At the r2SCAN level, O interstitial near the amorphous SiO2/amorphous InGaZnO4 interface (0.4 Å into the amorphous InGaZnO4 from interface 2, bonded to 1 O + 1 Si at charge +1, bonded to 1 Si + 1 Zn at charge -2, Fermi level at the VBM of amorphous InGaZnO4, against O2 molecules) (remark: one site in one model; the defect moves or rebonds away from this site; not converged with the cell's size; not checked against measurements) shows a formation energy (charge -2) of 2.66 eV. According to optB88-vdW//rev-vdW-DF2, COH adsorbed on Al-terminated Al3Ta(110) (remark: the same calculation in rev-vdW-DF2 missed its lab check) has a formation energy (against CH4(g), H2O(g) and H2(g)) of 2.33 eV. At the HSE06 (relaxed in HSE06) level, amorphous InGaZnO4 (quenching rate = 270 K/ps) with one O atom replaced by Cl (O site originally coordinated by two Zn (1.87, 1.98 Å) and two In (2.08, 2.22 Å), Fermi level at the CBM, relative to ½Cl2 and ½O2) (remark: a learned potential made the glass; not checked against measurements; one site in one model; includes a lasting rearrangement of the glass) shows a formation energy (charge +1) of 1.69 eV and a formation energy (charge -1) of 2.18 eV. At the rev-vdW-DF2 level, Mo((CH3)3CN)(N(CH3)2)2 adsorbed on Mo(321) (remark: this method missed its lab check) shows a formation energy (against Mo(s), CH4(g), NH3(g) and H2(g)) of 2.98 eV. At the DD-PBE0 level, F interstitial in amorphous In-Zn-O (In:Zn = 1:3) (site occupied as fluoride at defect charge -1, F lying 2.05 and 2.05 Å from two Zn cations and 2.19 Å from one In, electron chemical potential at the CBM, ½F2 reference state) (remark: a learned potential made the glass; not checked against measurements; one site in one model) shows a formation energy (charge -1) of -2.87 eV. At the RPBE//rev-vdW-DF2 level, flake-C13 adsorbed on Ir(111) (flake-C13: three fused rings of six bare carbon atoms, around one that they share) (remark: the same calculation in rev-vdW-DF2 missed its lab check) shows a formation energy (against CH4(g) and H2(g)) of 25.42 eV. According to HSE06, missing oxygen atom in amorphous In-Ga-Zn oxide with In, Ga and Zn in the atomic ratio 2:1:3 (mean over sites, Fermi level at the conduction band minimum, against ½O2) (remark: a learned potential made the glass; not checked against measurements; some of its traps are shallow in r2SCAN, and may ionise in a larger cell) has a formation energy (charge 0) of 3.41 eV. At the HISS level, amorphous indium gallium zinc oxide (In:Ga:Zn = 4:2:3 in atomic ratio) with interstitial oxygen (at a site where it rests at charge 0 as a peroxide ion, with O bonded to Ga at 1.96 Å, Zn at 2.07 Å, and O bonded to Zn at 2.19 Å, In at 2.29 Å, In at 2.37 Å, Fermi level at the conduction band minimum, against ½O2) (remark: a learned potential made the glass; not checked against measurements, and a related check on crystals missed; one site in one model) shows a formation energy (charge 0) of 0.70 eV and a formation energy (charge -2) of -0.94 eV. According to r2SCAN+rVV10//rev-vdW-DF2, Rh(CH2CHCH2) adsorbed on the Rh(111) surface (remark: the same calculation in rev-vdW-DF2 missed its lab check; the slab's lower magnetic state isn't used) has a formation energy (against Rh(s), CH4(g) and H2(g)) of 3.31 eV. At the r2SCAN+rVV10//rev-vdW-DF2 level, MoO2(HBr)(NH2)Br adsorbed on Mo/N-terminated β-Mo2N(001) (remark: the same calculation in rev-vdW-DF2 missed its lab check; some starts fell apart, so it may be short-lived) shows a formation energy (against Mo(s), HBr(g), NH3(g), H2O(g) and H2(g)) of -6.34 eV. At the HSE06 level, amorphous indium gallium zinc oxide (In:Ga:Zn = 5:1:6 in atomic ratio) with interstitial hydrogen (mean of 11 sites, hydroxyl O bonded to 2 In + 1 Zn, E_F = E_CBM, relative to ½H2) (remark: a learned potential made the glass; not checked against measurements) shows a formation energy (charge +1) of -0.90 eV. At the RPBE//rev-vdW-DF2 level, CH3NC(CH2)NCH2 adsorbed on Si-terminated MnP-type RhSi(011) (axes b < a < c) (remark: the same calculation in rev-vdW-DF2 missed its lab check) shows a formation energy (against CH4(g), NH3(g) and H2(g)) of 6.60 eV.